crystal; symmetry; case; method; remark; result
Hf1 Se2; -; sheet; PBE; -; "unit-cell edge length a 3.772 Å; mean nearest-neighbor separation 2.688 Å; height difference Δz between the highest and lowest atoms 3.152 Å; average distance between Se and its 3 nearest neighbours 2.688 Å"
InGaTe2; -; Pb substituting for Ga in a sheet, 1 in 9; PBEsol+D3; doubtful: it includes the strain energy of another functional's geometry; substitutional energy 1.02 eV
ordered WSe1.75S0.25; -; sheet; HSE06; doubtful; ionization potential 5.45 eV
monoclinic BaBiO3; C2/m; -; PBEsol; -; average DOS within approximately ±0.4 eV of the Fermi level 0.070 states/eV per atom